Simulation summary

With optB88-vdW//rev-vdW-DF2, we obtain for the reaction MoHCp(CO)3* + H* → MoH(CO)3* + CpH* on Mo(110) (remark: the same calculation in rev-vdW-DF2 missed its lab check; only an estimate, as no saddle converged; further bonds break past the saddle) a reaction barrier referenced to the separately adsorbed reactants of 3.48 eV.
With rev-vdW-DF2, we obtain for the ligand-elimination step Ru(CH2CHCH2)* + O* → Ru* + CH2CHCH2O* on Ru(0001) (remark: this method missed its lab check; the saddle is only one stage's, and another may be higher; DFT didn't follow the whole path) a reaction barrier referenced to the separately adsorbed reactants of 2.09 eV.